{"compound": "CuH2OCl", "space_group": "Pmma", "method": "DD-PBE0", "computed energy band gap [eV]": 3.34}
{"compound": "Ti3S3SeTe2", "space_group": "Cm", "method": "HSE06+D3(BJ)", "computed energy band gap [eV]": 0.72}
{"compound": "HfTiNbSn", "space_group": "P4mm", "system": "-0.8% biaxial strain in the (001) plane", "method": "PBEsol", "D(E) averaged from about 0.2 eV below to about 0.2 eV above EF [states/eV per atom]": 0.705, "mean Fermi velocity ⟨vF⟩ [10⁵ m/s]": 3.845, "total energy per atom referenced to zero strain [meV atom⁻¹]": 1.635, "average in-plane stress (σxx + σyy)/2 (tensile > 0) [GPa]": -1.613}
{"compound": "Ga2BN2Sb", "space_group": "P3m1", "method": "r2SCAN+rVV10", "ρ_calc [g/cc]": 5.930, "average distance from each atom to its closest neighbor [angstrom]": 1.931, "lattice parameter a [angstrom]": 3.180, "unit-cell parameter c [angstrom]": 19.19, "first-shell ⟨d⟩ at the Ga site [angstrom]": 1.951}